Calculated properties

Q: What does PBEsol give for Pd1 Zn2 Zr3 in P4/mmm?
A: The in-plane ρ<sub>0</sub> × λ (⊥ c) is 13.49 10⁻¹⁶ Ω m², the ρλ along the c-axis is 12.28 10⁻¹⁶ Ω m² and the ν (Hill average) is 0.395.

Q: What does vdW-DF3-opt2 give for S4 Sc1 Y1 in P-1 (remark: doubtful: it includes the strain energy of another functional's geometry)?
A: The formation energy referenced to the C2/m phases of YS<sub>2</sub> and ScS<sub>2</sub> is 13.28 meV per atom.